| Crystal | Symmetry | Theory | Remark | Result | experimental value |
|---|---|---|---|---|---|
| orthorhombic AuMgKTe₂ | Cmme | r2SCAN+rVV10 | - | field gradient Vzz (K) -0.21 ×10²¹ V/m²; field gradient's asymmetry (K) 0.61; quadrupole coupling size (K) 0.313 MHz; highest NQR line (K) 0.166 MHz; field gradient Vzz (Mg) 1.11 ×10²¹ V/m²; field gradient's asymmetry (Mg) 0.39 | - |
| tetragonal RhNi₂MgC | P4/mmm | r2SCAN meta-GGA | metallic, and in good metals electrons carry most of the heat | bulk over shear modulus 2.53; longitudinal sound speed 6.34 km/s; transverse sound speed 3.23 km/s; mean sound speed 3.62 km/s; Debye temperature 476 K; minimum lattice thermal conductivity 1.4 W/(m K) | - |
| KCaF3 | Pm-3m | r2SCAN meta-GGA | - | calculated least direct gap 7.28 eV | KCaF3 (Pnma): band gap 10.86 eV |
| orthorhombic Ag₆La₅Ca | Cmmm | r2SCAN meta-GGA | - | width of hyperbolic range 0.00 eV; mean interband ε2 from 800 to 2500 nm 27 | - |
| Sr2MgIr2 | Immm | r2SCAN meta-GGA | - | shear modulus 26.1 GPa; Young's modulus 69.4 GPa; Poisson ratio 0.33; density 8.09 g/cm³; hydrostatic bulk modulus 67.4 GPa; universal anisotropy index 1.5 | - |
| orthorhombic Pt₄Y | Imma | r2SCAN meta-GGA | - | formation energy -0.83 eV/atom | - |
| monoclinic AlTl₃S₃ | P2₁/c | r2SCAN+rVV10 | - | field gradient Vzz (Al) -1.40 ×10²¹ V/m²; field gradient's asymmetry (Al) 0.83; quadrupole coupling size (Al) 4.96 MHz; highest NQR line (Al) 1.35 MHz | - |
| Rb2BiInTe4 | I-42m | r2SCAN+rVV10 | - | energy above hull 51 meV/atom; cohesive energy 2.87 eV/atom; density 5.61 g/cm³; formation energy with spin-orbit coupling -0.737 eV/atom | - |